First-principles data

- Si0.5Ge0.5(100)-(2×1), with one H on each dimer atom, C atom (in CH3; bonded to 3 H, and to Si of the surface; one of 2 alike) of reacted InMe3 (split into CH3In (on Ge) and 2 × CH3 (on Si)), coverage 0.82 per nm²: r²SCAN ΔSCF on r²SCAN+rVV10 geometries (remark: its lab check passed, but had no case like this; one random arrangement of the alloy; other products may be lower) C 1s core ionization energy (relative to the vacuum level of the surface with no adsorbate, calibrated using one experimental peak) 289.05 eV
- amorphous SiO2 with 4.1 OH per nm², reaction O-H* + HfI4 → O-HfI3* + HI, 1.45 nm² cell: rev-vdW-DF2//r²SCAN+rVV10 (remark: r2SCAN+rVV10 missed its lab check on barriers; one patch of a glass that a learned potential made; the adsorbed and transition states count from slightly different forms of the surface; the slab has a lower form) activation barrier from the adsorbed state 0.51 eV
- the reaction Sc(MeCp)3* + H* → Sc(MeCp)2* + MeCpH* on Al/Sc-terminated Al3Sc(111), MeCpH: 1-methylcyclopentadiene: rev-vdW-DF2 (remark: this method missed its lab check; the saddle is only one stage's, and another may be higher; DFT didn't follow the whole path) activation barrier with respect to the separately adsorbed reactants 1.32 eV
- α-GeTe (No. 160), copper substituting for germanium: HSE06 hybrid DFT (remark: this method missed its lab check) most positive stable charge 0.00 e, lowest value of q among the stable charge states -1 e
- shorted MIM capacitor with a wurtzite Al0.67Sc0.33N(0001) dielectric and Al(111) electrodes, 8 cation planes thick, ordered alloy with zigzag chains of the rarer cation, fcc Al strained to fit the film, abrupt single-domain model, with 2/3 N added for each outermost cation at its top interface, polarized toward the top interface: PBEsol with a finer k-mesh on r²SCAN+rVV10 geometries (remark: the same calculation in HSE06 missed its lab check; an electrode reconstructed) electron Schottky barrier height with polarization pointing away from the interface 0.73 eV, φ_Bn at the interface where P points from the film into the electrode 0.74 eV, p-type Schottky barrier with polarisation pointing away from the interface 2.14 eV, p-type SBH (polarization into the interface) 2.13 eV
- fluorinated α-Al2O3(1-102), with 8.2 terminal F and 8.2 bridging F per nm², etch step *AlF3 + HCl(g) → *AlF3-Cl + H (on 1 O) (HCl splitting its H-Cl bond), 1.22 nm² surface cell: RPBE//r²SCAN+rVV10 (remark: not checked against measurements; a surface atom is also pulled from its site; other bonds change too; the product isn't quite the equation's; the surface is metastable, as it has a lower form) relative energy of the product (separated reactants = 0) -0.73 eV
- 4H-CSi, nickel interstitial, 4H polytype, charge +2, spin 1, about C3v symmetry, nucleus: Ni with 6 C at 2.08 to 2.26 Å and 6 Si at 2.15 to 2.56 Å, part of the defect and with the most spin: DD-PBE0 on HSE06 geometries local spin population from Voronoi analysis 1.195 electrons
- ion-pair production in the gas phase (e + MoO2FCl → MoOFCl⁺ + O⁻ + e): CCSD(T)//ωB97X-D3(BJ) (remark: not checked against measurements; some of this molecule's thresholds have a large triples correction) 0 K thermochemical limit for the reaction 14.26 eV
- SiH3CH3(a) → CH3(a) + SiH3(a) on the copper (111) surface: harmonic transition-state theory on rev-vdW-DF2 (remark: this method missed its lab check on barriers; a lower path, on which other bonds change too, may exist) log10(k_f/s⁻¹) at 200 °C -4.1, log10(k_f/s⁻¹) at 300 °C -1.1, log10(k_f/s⁻¹) at 400 °C 0.9, log10 of the backward rate constant in site⁻¹ s⁻¹ at 300 °C and unit coverages 2.3, log10 of the reactive sticking probability at 300 °C -13.5
- reaction intermediate for Al–N bond cleavage by F⁻ in Al(OH)2(H2O)-NHAl(OH)2(H2O) (AlN cluster model) in aqueous solution, 3 further explicit waters, etchant at 1 mol/L, a path on which the metal first binds the new group; at this point: with the bond whole and a new group other than water on the metal: B3LYP-D4/C-PCM distance between the central Al and the leaving N 1.905 Å, Al–F distance to the incoming group 1.712 Å, ∠(new ligand–central atom–leaving group) 107 deg
- splitting of the silicon model compound Si(SiH3)3-SiH3 at the Si-Si bond by the HF2⁻ anion in water, 3 additional explicit water molecules, 1 M etchant, associative mechanism: LC-ωPBE-D3(BJ)/SMD//B3LYP-D4 (remark: this method missed its lab check; the change with temperature is unreliable) log10 k (Eyring, per bond, k in s⁻¹, 80 °C, 1 M etchant) -10.9
- OH-terminated m-HfO2(-111) (terminal OH: 2.3 nm⁻², bridging OH: 2.3 nm⁻²), Hf atom (in HfI3; bonded to 3 I, and to 3 O of the surface) of the adsorbed product of the step O-H* + HfI4 → O-HfI3* + HI, surface coverage 0.76 nm⁻²: r²SCAN on r²SCAN+rVV10 geometries (remark: the product may have lower forms) Bader charge on Hf in the ground state 2.37 e, Bader charge on core-ionised Hf, counting the hole's positive charge 2.31 e, Bader electrons gained by the adsorbate upon core-hole creation (overestimates the charge transfer) 0.46